Calculated properties

1. GaAs in F-43m, As-site Ge impurity at the Lomer edge dislocation with Ga core, Burgers vector 1/2⟨110⟩, line along ⟨110⟩, glide plane (001), core structure: 5/7 ring, one defect per 16.0 Å of line: HSE06 on r2SCAN geometries (remark: the same calculation in r2SCAN missed its lab check in Si; may be much too strong, as the cell's other dislocations add to the shear; includes the potential of a charged line, which depends on the cell; the crystal between the cell's cores is strongly sheared) binding energy to the dislocation (positive if they attract, charge -1) 0.31 eV
2. Nb in Im-3m, tin replacing niobium at the pure screw (1/2)⟨111⟩ dislocation, b = 1/2⟨111⟩, ξ ∥ ⟨111⟩, defect repeated periodically every 8.5 Å along the line: GGA-PBEsol (remark: the same calculation in r2SCAN missed its lab check in other metals; only the best place tried, as it's hardly bound or is repelled) binding energy to the dislocation (positive if they attract) -0.07 eV
3. AlN in P63mc, Fe on Al's site at the perfect basal screw dislocation, Burgers vector 1/3⟨11-20⟩, line along ⟨11-20⟩, core structure: shuffle set, in the middle of a six-membered ring, one defect per 12.4 Å of line: dielectric-dependent r2SCAN hybrid on r2SCAN geometries (remark: the same calculation in r2SCAN missed its lab check in Si) binding energy to the dislocation (positive if they attract, Fermi level at mid-gap, charge -1 at the core and 0 in the bulk) 0.69 eV
4. Si in Fd-3m, interstitial gallium atom at a 30° Shockley partial dislocation, Burgers vector 1/6⟨112⟩, line along ⟨110⟩, glide plane (111), core structure: glide set, with its core atoms paired along the line, one defect per 15.4 Å of line: r²SCAN (remark: this method missed its lab check) binding energy to the dislocation (positive if they attract, charge +1) 1.44 eV
5. Rh in Fm-3m, Bi on Rh's site at the 1/2⟨110⟩ edge dislocation, Burgers vector 1/2⟨110⟩, line along ⟨112⟩, glide plane (111), one defect per 9.3 Å of line: GGA-PBEsol (remark: the same calculation in r2SCAN missed its lab check in other metals) binding energy to the dislocation (positive if they attract) 1.06 eV
6. GaP in F-43m, In_Ga substitutional defect at a 90° Shockley partial with Ga core, Burgers vector 1/6⟨112⟩, line along ⟨110⟩, glide plane (111), core structure: glide set, with the double-period reconstruction, one defect per 15.4 Å of line: dielectric-dependent r2SCAN hybrid on r2SCAN geometries (remark: the same calculation in r2SCAN missed its lab check in Si) binding energy to the dislocation (positive if they attract, charge 0) 0.32 eV
7. InP in F-43m, In-site Cu impurity at the Lomer edge dislocation with P core, Burgers vector 1/2⟨110⟩, line along ⟨110⟩, glide plane (001), core structure: 5/7 ring, one defect per 16.7 Å of line: dielectric-dependent r2SCAN hybrid on r2SCAN geometries (remark: the same calculation in r2SCAN missed its lab check in Si; includes the potential of a charged line, which depends on the cell; the crystal between the cell's cores is strongly sheared) binding energy to the dislocation (positive if they attract, Fermi level at mid-gap, charge -1 at the core and -2 in the bulk) 1.07 eV
8. BAs in F-43m, cadmium on the boron sublattice at the As-core 30° Shockley partial dislocation, Burgers vector 1/6⟨112⟩, line along ⟨110⟩, glide plane (111), core structure: glide set, with its core atoms paired along the line, one defect per 13.5 Å of line: r²SCAN (remark: this method missed its lab check in Si; includes the potential of a charged line, which depends on the cell) binding energy to the dislocation (positive if they attract, Fermi level 0.11 eV above the valence band) 1.65 eV, binding energy to the dislocation (positive if they attract, Fermi level 0.7 eV above the valence band) 1.62 eV
9. Ta in Im-3m, Al on Ta's site at the 1/2⟨111⟩ edge dislocation, Burgers vector 1/2⟨111⟩, line along ⟨112⟩, glide plane (110), one defect per 8.0 Å of line: r2SCAN on PBEsol geometries (remark: this method missed its lab check) binding energy to the dislocation (positive if they attract) 0.47 eV
10. ZnTe in F-43m, S_Te at the perfect screw dislocation, b = 1/2⟨110⟩, line direction ⟨110⟩, lowest-energy core structure found, one defect per 17.3 Å of line: r²SCAN (remark: this method missed its lab check in Si) binding energy to the dislocation (positive if they attract, Fermi level 0.12 eV above the valence band) 0.28 eV, binding energy to the dislocation (positive if they attract, Fermi level 1.45 eV above the valence band) 0.28 eV
11. SiC in F-43m, F on C's site at the C core of the 90° Shockley partial, Burgers vector 1/6⟨112⟩, line along ⟨110⟩, glide plane (111), core structure: glide set, with the double-period reconstruction, one defect per 12.3 Å of line: dielectric-dependent r2SCAN hybrid on r2SCAN geometries (remark: the same calculation in r2SCAN missed its lab check in Si) binding energy to the dislocation (positive if they attract, Fermi level at mid-gap, charge +1 at the core and +2 in the bulk) 3.70 eV
12. ZnO in P6_3mc, vacancy on the Zn sublattice near the core of the pure-screw threading dislocation with b = [0001], b = [0001], u = [0001], lowest-energy core of those found, linear defect density 1/(10.4 Å): dielectric-dependent r2SCAN hybrid on r2SCAN geometries (remark: the same calculation in r2SCAN missed its lab check in Si) binding energy to the dislocation (positive if they attract, Fermi level at mid-gap, charge 0 at the core and -2 in the bulk) 3.52 eV
13. GaN in P6_3mc, Ga-site Na at an a-type TED, Burgers vector 1/3⟨11-20⟩, line along [0001], glide plane (1-100), core structure: 8 ring, one defect per 10.4 Å of line: r²SCAN (remark: this method missed its lab check in Si; the clean core has a lower form, which was corrected for; the core shifts or is rebuilt, so it depends on the defects' spacing) binding energy to the dislocation (positive if they attract, Fermi level at mid-gap, charge -1 at the core and -2 in the bulk) 2.53 eV, binding energy to the dislocation (positive if they attract, charge 0) 3.15 eV, binding energy to the dislocation (positive if they attract, charge -1) 2.89 eV, binding energy to the dislocation (positive if they attract, charge -2) 2.37 eV
14. AlAs in F-43m, oxygen on the arsenic sublattice at the Al-core 90° Shockley partial dislocation, Burgers vector 1/6⟨112⟩, line along ⟨110⟩, glide plane (111), core structure: glide set, with the double-period reconstruction, one defect per 16.1 Å of line: r²SCAN (remark: this method missed its lab check in Si; includes the potential of a charged line, which depends on the cell) binding energy to the dislocation (positive if they attract, charge +1) 1.47 eV
15. Zr in P63/mmc, Co on Zr's site at the prismatic ⟨a⟩ edge dislocation, Burgers vector 1/3⟨11-20⟩, line along [0001], glide plane (1-100), one defect per 10.2 Å of line: r2SCAN on PBEsol geometries (remark: this method missed its lab check in other metals) binding energy to the dislocation (positive if they attract) 1.42 eV
16. AlP in F-43m, interstitial F at the Al core of the 30° Shockley partial, Burgers vector 1/6⟨112⟩, line along ⟨110⟩, glide plane (111), core structure: glide set, with its core atoms paired along the line, one defect per 15.5 Å of line: r²SCAN (remark: this method missed its lab check in Si; includes the potential of a charged line, which depends on the cell) binding energy to the dislocation (positive if they attract, Fermi level 1.04 eV above the valence band) 0.21 eV, binding energy to the dislocation (positive if they attract, Fermi level 1.85 eV above the valence band) 0.21 eV
17. AlSb in F-43m, Au_Al substitutional defect at a 90° Shockley partial with Al core, Burgers vector 1/6⟨112⟩, line along ⟨110⟩, glide plane (111), core structure: glide set, with the double-period reconstruction, one defect per 17.5 Å of line: HSE06 on r2SCAN geometries (remark: the same calculation in r2SCAN missed its lab check in Si) binding energy to the dislocation (positive if they attract, Fermi level at mid-gap, charge 0 at the core and -2 in the bulk) 1.07 eV, binding energy to the dislocation (positive if they attract, charge 0) 1.72 eV, binding energy to the dislocation (positive if they attract, charge -2) -0.15 eV
18. ZnSe in F-43m, Zn vacancy at the Zn core of the 30° Shockley partial, Burgers vector 1/6⟨112⟩, line along ⟨110⟩, glide plane (111), core structure: glide set, unreconstructed, one defect per 16.0 Å of line: HSE06 on r2SCAN geometries (remark: the same calculation in r2SCAN missed its lab check in Si; includes the potential of a charged line, which depends on the cell) binding energy to the dislocation (positive if they attract, Fermi level 0.62 eV above the valence band) 1.82 eV, binding energy to the dislocation (positive if they attract, Fermi level 2 eV above the valence band) 1.82 eV
19. W in Im-3m, V substituting for W at a ⟨100⟩ edge dislocation, ⟨100⟩(011) slip system, dislocation line along ⟨011⟩, one defect every 8.9 Å along the dislocation: RPBE on PBEsol geometries (remark: the same calculation in r2SCAN missed its lab check) binding energy to the dislocation (positive if they attract) 0.55 eV
20. Ag in Fm-3m, Mg_Ag at the 1/2⟨110⟩ edge dislocation, dislocation with b = 1/2⟨110⟩ lying along ⟨112⟩ in the (111) slip plane, defect–image distance 9.9 Å along the line: GGA-PBEsol (remark: the same calculation in r2SCAN missed its lab check) binding energy to the dislocation (positive if they attract) 0.06 eV
21. Ge in Fd-3m, Se_Ge at the perfect screw dislocation, Burgers vector 1/2⟨110⟩, line along ⟨110⟩, core structure: glide set, reconstructed with a double period, one defect per 16.1 Å of line: HSE06 on r2SCAN geometries (remark: the same calculation in r2SCAN missed its lab check in Si; the clean core has a lower form, which was corrected for; an electronic state is unsure) binding energy to the dislocation (positive if they attract, Fermi level 0.17 eV above the valence band) 0.99 eV, binding energy to the dislocation (positive if they attract, Fermi level 0.42 eV above the valence band) 1.42 eV
22. Ru in P6_3/mmc, Pd replacing Ru at the 1/3⟨11-20⟩(0001) edge dislocation, Burgers vector b = 1/3⟨11-20⟩, dislocation line ∥ ⟨1-100⟩, glide plane (0001), defect spacing along the line 9.3 Å: GGA-PBEsol (remark: the same calculation in r2SCAN missed its lab check in other metals) binding energy to the dislocation (positive if they attract) 0.79 eV
23. C in Fd-3m, N dopant on the C lattice site at the Shockley partial with 90° between its line and Burgers vector, Burgers vector 1/6⟨112⟩, line along ⟨110⟩, glide plane (111), core structure: glide set, with the double-period reconstruction, one defect per 10.1 Å of line: HSE06 on r2SCAN geometries (remark: the same calculation in r2SCAN missed its lab check in Si) binding energy to the dislocation (positive if they attract, Fermi level at mid-gap, charge 0 at the core and +1 in the bulk) 1.44 eV, binding energy to the dislocation (positive if they attract, charge +1) 0.43 eV, binding energy to the dislocation (positive if they attract, charge 0) 2.23 eV, binding energy to the dislocation (positive if they attract, charge -1) 3.19 eV